{"formula": "K3NbO2S2", "sg": "Fmm2", "case": "(110) surface, 13.7 Å film", "xc": "r2SCAN", "EA [eV]": 2.14}
{"formula": "Hf2Au8Zn (010)", "sg": "Immm", "case": "t_film = 9.8 Å", "xc": "r2SCAN+SOC", "computed band-gap energy [eV]": 0.00}
{"formula": "ordered Mg0.25Cd0.625Hg0.125S", "sg": "Fmm2", "xc": "rev-vdW-DF2", "computed band-gap energy [eV]": 1.16}
{"formula": "SrY2Sn9", "sg": "P4/mmm", "case": "Sc_Y center, substituted fraction x = 1/4", "xc": "HSE06", "remark": "doubtful: it includes the strain energy of another functional's geometry", "substitutional energy [eV]": 0.76}
{"formula": "Cs2ZrCl6", "sg": "Fm-3m", "case": "neutral Cs vacancy, 36-atom cell", "xc": "r2SCAN", "mean radial shift ⟨Δr⟩ of the defect's first neighbours (negative if inward) [Å]": 0.043, "max. displacement of host atoms [Å]": 0.043}
{"formula": "K2Cu3Se4O12", "sg": "P-1", "case": "P_O center (site 5 of 6), substituted fraction x = 1/24", "xc": "r2SCAN", "lattice parameter a [Å]": 5.431, "lattice parameter b [Å]": 7.708, "lattice parameter c [Å]": 8.509, "average nearest-neighbor distance at the doped site [Å]": 2.141, "relative change in volume per atom [%]": 6.396}
{"formula": "BaMgZnGa2", "sg": "I-4m2", "case": "(100) surface, 4.5 Å film", "xc": "r2SCAN", "work function Φ [eV]": 2.62}
{"formula": "Rh2Ni3", "sg": "Immm", "case": "(001) surface, 6.4 Å film", "xc": "HSE06", "work function Φ [eV]": 4.30}